Rh growth on Rh(211) by thermal ALD with alternating pulses of Rh(Cp)(COD) and O$_{2}$, doses: 10 Pa for 2 s then 100 Pa for 10 s, with 5 s purges, cod: 1,5-cyclooctadiene
functional: a mean-field microkinetic model on rev-vdW-DF2 (worse than guessing on published processes)
remark: this model missed its lab check; depends on steps whose barriers are unknown; every site acts as a step edge in the model; the precursor already loosens a ligand as it lands; the model has no sink for the precursor's carbon, so any that stays limits growth; crowding rests on a rough rule; saturation is unsure, as dense layers rebuild the surface; the precursor may go on decomposing, so the real window may end far lower; the film may be impure
minimum temperature of the ALD window, scanned from 50 to 400 °C: 225 °C

thermal ALD Ni from Ni(Me-amd)2 with successive HI and H$_{2}$ exposures on Ni(111), doses: 10 Pa for 2 s then 100 Pa for 10 s then 100 Pa for 10 s, with 5 s purges, Me-amd: N,N'-dimethylacetamidinate
functional: a mean-field microkinetic model on r²SCAN+rVV10//rev-vdW-DF2 (worse than guessing on published processes)
remark: this model missed its lab check; the model has no sink for the precursor's carbon, so any that stays limits growth
minimum temperature of the ALD window, scanned from 50 to 400 °C: 300 °C

Pt(acac)2–NH$_{3}$–H$_{2}$ thermal ALD process for Pt on Pt(111), doses: 10 Pa for 2 s then 100 Pa for 10 s then 100 Pa for 10 s, with 5 s purges, acac: acetylacetonate
functional: a mean-field microkinetic model on r²SCAN+rVV10//rev-vdW-DF2 (worse than guessing on published processes)
remark: this model missed its lab check; the model has no sink for the precursor's carbon, so any that stays limits growth
minimum temperature of the ALD window, scanned from 50 to 400 °C: 125 °C